DFT results

HSE06 on r²SCAN geometries gives an In atom (bonded to 6 O at 2.11 to 2.34 Å) in amorphous InGaZnO_x (In/Ga/Zn molar ratio 3/2/1) (undefected host, quenched structure no. 1) (remark: such values missed their lab check, which had only other elements; a learned potential made the glass) a ¹¹⁵In NQCC (C_Q) of -77 MHz.

DFT-r2SCAN gives an In atom (bonded to 5 O; to 6 O without the defect; 2.52 Å from the defect) at an O vacancy (charge +2; the missing O was bonded to 3 In and 1 Ga; nearest metals Ga at 2.0 Å, In at 2.3 Å, In at 2.5 Å, In at 2.7 Å and In at 3.3 Å) in non-crystalline In-Ga oxide of metal composition In:Ga = 1:1 (remark: such values missed their lab check, which had only other elements; a learned potential made the glass) a ¹¹⁵In NQCC (C_Q) of -104 MHz and an asymmetry parameter η of the electric field gradient tensor of 0.14.

DFT-r2SCAN gives an In atom (bonded to 5 O at 2.08 to 2.28 Å) in amorphous In-Ga-Zn oxide (In:Ga:Zn = 4:1:1) (defect-free, quenched sample 2) (remark: such values missed their lab check, which had only other elements; a learned potential made the glass; the sign means little, as η is near 1) a ¹¹⁵In NQCC (C_Q) of -158 MHz and an asymmetry parameter η of the electric field gradient tensor of 0.98.

LAK on r²SCAN geometries predicts that an In atom (bonded to 5 O; 2.41 Å from the defect) at an O vacancy (charge +2; the missing O was bonded to 4 In; nearest metals In at 2.0 Å, In at 2.3 Å, In at 2.4 Å, In at 2.4 Å and Ga at 3.3 Å) in amorphous InGaZnO_x (In/Ga/Zn molar ratio 3/1/2) (remark: such values missed their lab check, which had only other elements; a learned potential made the glass; includes a lasting rearrangement of the glass) has a ¹¹⁵In NQCC (C_Q) of 211 MHz.

LAK on r²SCAN geometries predicts that an In atom (bonded to 5 O; 3.34 Å from the defect) at an O vacancy holding two H (charge +2; as one H on metal and a hydroxyl; the missing O was bonded to 3 In; nearest metals In at 2.0 Å, In at 2.3 Å, In at 2.6 Å, In at 2.9 Å and In at 3.3 Å) in amorphous In-Ga-Zn oxide (In:Ga:Zn = 5:1:6) (remark: such values missed their lab check, which had only other elements; a learned potential made the glass) has a ¹¹⁵In NQCC (C_Q) of -119 MHz.

HSE06 on r²SCAN geometries gives an In atom (bonded to 5 O; 3.95 Å from the defect) at an O vacancy (charge +2; the missing O was bonded to 2 In, 1 Ga and 1 Zn; nearest metals In at 2.0 Å, Zn at 2.3 Å, Ga at 2.3 Å, In at 2.7 Å and In at 3.4 Å) in amorphous InGaZnO_x (In/Ga/Zn molar ratio 4/2/3) (remark: such values missed their lab check, which had only other elements; a learned potential made the glass; the structure isn't a minimum in HSE06) a ¹¹⁵In NQCC (C_Q) of 207 MHz.

LAK on r²SCAN geometries predicts that an In atom (bonded to 5 O; 3.06 Å from the defect) at interstitial H (charge -1; as H on metal; nearest metals In at 1.8 Å, Ga at 2.8 Å, In at 3.1 Å, In at 3.1 Å and Zn at 3.2 Å) in InGaZnO4 in a low-density amorphous state at 4.75 g/cm³ (remark: such values missed their lab check, which had only other elements; a learned potential made the glass; usually not the lowest form at this charge) has a ¹¹⁵In NQCC (C_Q) of -264 MHz.

HSE06 on r²SCAN geometries gives an In atom (bonded to 5 O at 2.09 to 2.19 Å) in amorphous InGaZnO_x (In/Ga/Zn molar ratio 5/1/3) (undefected host, quenched structure no. 3) (remark: such values missed their lab check, which had only other elements; a learned potential made the glass; the sign means little, as η is near 1) a ¹¹⁵In NQCC (C_Q) of 244 MHz.

DFT-r2SCAN gives an In atom (bonded to 6 O; 3.76 Å from the defect) at interstitial H (charge -1; as H on metal; nearest metals In at 1.8 Å, In at 2.2 Å, Ga at 2.3 Å, In at 2.6 Å and Ga at 3.5 Å) in non-crystalline In-Ga oxide of metal composition In:Ga = 2:1 (remark: such values missed their lab check, which had only other elements; a learned potential made the glass; usually not the lowest form at this charge) a ¹¹⁵In NQCC (C_Q) of 279 MHz and an asymmetry parameter η of the electric field gradient tensor of 0.41.

HSE06 on r²SCAN geometries gives an In atom (bonded to 5 O; 2.63 Å from the defect) at interstitial H (charge +1; as a hydroxyl; nearest metals In at 2.6 Å, In at 2.7 Å, Zn at 2.9 Å, In at 2.9 Å and In at 3.1 Å) in amorphous InGaZnO_x (In/Ga/Zn molar ratio 3/1/1) (remark: such values missed their lab check, which had only other elements; a learned potential made the glass; the sign means little, as η is near 1) a ¹¹⁵In NQCC (C_Q) of 223 MHz.

HSE06 on r²SCAN geometries predicts that an In atom (bonded to 5 O; to 6 O without the defect; 2.50 Å from the defect) at an O vacancy holding one H (charge +1; as H on metal; the missing O was bonded to 3 In and 1 Ga; nearest metals In at 2.1 Å, In at 2.4 Å, In at 2.5 Å, Ga at 3.2 Å and Ga at 3.4 Å) in non-crystalline In-Ga oxide of metal composition In:Ga = 3:1 (remark: such values missed their lab check, which had only other elements; a learned potential made the glass; includes a lasting rearrangement of the glass; the sign means little, as η is near 1) has a ¹¹⁵In NQCC (C_Q) of 304 MHz.

HSE06 on r²SCAN geometries gives an In atom (bonded to 6 O at 2.08 to 2.29 Å) in amorphous In-Ga-Zn oxide (In:Ga:Zn = 2:3:1) (defect-free, quenched sample 1) (remark: such values missed their lab check, which had only other elements; a learned potential made the glass) a ¹¹⁵In NQCC (C_Q) of -248 MHz.